Compound; Symmetry; Theory; ε2 at 0.5 eV excluding the intraband (Drude) term; ε2 at 0.75 eV excluding the intraband (Drude) term; ε2 at 1 eV excluding the intraband (Drude) term; ε2 at 1.25 eV excluding the intraband (Drude) term; ε2 at 1.5 eV excluding the intraband (Drude) term; ε2 at 2 eV excluding the intraband (Drude) term
SrCuZnGa2; I-4m2; r²SCAN; 56; 27; 16; 16; 15; 13
Pt3Al2; P-3m1; r²SCAN; 73; 36; 21; 19; 20; 17